First-principles data

B3 C1 Co12 Fe4 Y4 [P-6m2] / DFT-r2SCAN / mean Bader charge on yttrium atoms: 1.66 e / mean Bader charge on iron atoms: -0.04 e / mean Bader charge on cobalt atoms: -0.30 e / mean Bader charge on boron atoms: -0.57 e / mean Bader charge on carbon atoms: -1.15 e
Y4InGa12 [Im-3m] / DFT-r2SCAN / mean Bader charge on yttrium atoms: 1.60 e / mean Bader charge on indium atoms: -0.01 e / mean Bader charge on gallium atoms: -0.53 e